{"compound": "PdIn6Sn2", "space_group": "C2", "system": "(100) surface", "method": "r2SCAN+rVV10", "surface energy [J m⁻²]": 0.61}
{"compound": "Hg4SeS3(110)", "space_group": "P-43m", "method": "DFT (r2SCAN)", "surface energy [J m⁻²]": 0.23}
{"compound": "RbCuBr2(131)", "space_group": "C2/c", "method": "r2SCAN+rVV10", "surface energy [J m⁻²]": 0.25}
{"compound": "SrPd2Zn2(110)", "space_group": "I4/mmm", "method": "DFT (r2SCAN)", "surface energy [J m⁻²]": 0.98}
{"compound": "Sc2AlSi(001)", "space_group": "Amm2", "method": "DFT (r2SCAN)", "surface energy [J m⁻²]": 1.08}
{"compound": "Fe5Pd7", "space_group": "P4/mmm", "system": "(111) surface", "method": "DFT (r2SCAN)", "surface energy [J m⁻²]": 1.89}
{"compound": "K2Pb2Ge2O7(0001)", "space_group": "P-3", "method": "r2SCAN+rVV10", "surface energy [J m⁻²]": 0.40}
{"compound": "La12Ni6Pb", "space_group": "Im-3", "system": "(321) surface, no spin", "method": "DFT (r2SCAN)", "surface energy [J m⁻²]": 0.86}
{"compound": "Na2ZrTeO6(001)", "space_group": "P21/c", "method": "DFT (r2SCAN)", "surface energy [J m⁻²]": 1.31}
{"compound": "La3Pd2Sn3", "space_group": "Cmcm", "system": "(041) surface", "method": "DFT (r2SCAN)", "surface energy [J m⁻²]": 0.87}
{"compound": "perovskite PrScO3(001)", "method": "DFT (r2SCAN)", "surface energy [J m⁻²]": 1.46}
{"compound": "Y2CTe(10-11)", "space_group": "P63/mmc", "method": "DFT (r2SCAN)", "surface energy [J m⁻²]": 0.99}
{"compound": "A15 Ti3Pt(210)", "method": "DFT (r2SCAN)", "surface energy [J m⁻²]": 2.20}
{"compound": "TeSe5(20-1)", "space_group": "C2", "method": "r2SCAN+rVV10", "surface energy [J m⁻²]": 0.24}
{"compound": "TaNb2C2(131)", "space_group": "C2/c", "method": "DFT (r2SCAN)", "surface energy [J m⁻²]": 2.23}
{"compound": "rock-salt TiC", "space_group": "Fm-3m", "system": "(100) surface", "method": "r2SCAN+rVV10", "surface energy [J m⁻²]": 2.07, "lab value": "TiC (Fm-3m): mean surface energy = 1.19 J/m² (polycrystal)"}
{"compound": "Y2Co2O7(110)", "space_group": "Fd-3m", "method": "DFT (r2SCAN)", "surface energy [J m⁻²]": 1.29}
{"compound": "MnCo", "space_group": "Pm-3m", "system": "(110) surface", "method": "DFT (r2SCAN)", "surface energy [J m⁻²]": 2.44}
{"compound": "Sc5MgGa3(10-10)", "space_group": "P63/mcm", "method": "DFT (r2SCAN)", "surface energy [J m⁻²]": 1.29}
{"compound": "NaAgGa2O4", "space_group": "P-3m1", "system": "(01-11) surface", "method": "DFT (r2SCAN)", "surface energy [J m⁻²]": 0.93}
{"compound": "In2S3(112)", "space_group": "I41md", "method": "r2SCAN+rVV10", "remark": "perhaps lowered by a distortion", "surface energy [J m⁻²]": 0.53}
{"compound": "Ag2CdSiTe3S(11-2)", "space_group": "Cm", "method": "r2SCAN+rVV10", "surface energy [J m⁻²]": 0.42}
{"compound": "SrIr4B4(310)", "space_group": "P42/n", "method": "DFT (r2SCAN)", "surface energy [J m⁻²]": 1.67}
{"compound": "BiOS(103)", "space_group": "I4/mmm", "method": "r2SCAN+rVV10", "surface energy [J m⁻²]": 0.70}
{"compound": "ScSbSe3(001)", "space_group": "P21/m", "method": "r2SCAN+D4", "surface energy [J m⁻²]": 0.11}
{"compound": "Nb5W3(001)", "space_group": "P4/mmm", "method": "DFT (r2SCAN)", "surface energy [J m⁻²]": 2.60}
{"compound": "Ag2HgSiTe2Se2(100)", "space_group": "C2", "method": "DFT (r2SCAN)", "surface energy [J m⁻²]": 0.22}
{"compound": "Mg2HgCdSe4(102)", "space_group": "I-42m", "method": "r2SCAN+rVV10", "surface energy [J m⁻²]": 0.51}
{"compound": "CuBe2GaSe4(101)", "space_group": "I-4", "method": "DFT (r2SCAN)", "surface energy [J m⁻²]": 0.73}
{"compound": "BiMg2O2(AsO4)", "space_group": "Cmcm", "system": "(221) facet", "method": "DFT (r2SCAN)", "surface energy [J m⁻²]": 0.84}
{"compound": "Na13Cd2(001)", "space_group": "P-1", "method": "r2SCAN+rVV10", "surface energy [J m⁻²]": 0.30}
{"compound": "VNiP", "space_group": "Pnma", "system": "(100) surface", "method": "DFT (r2SCAN)", "surface energy [J m⁻²]": 2.16}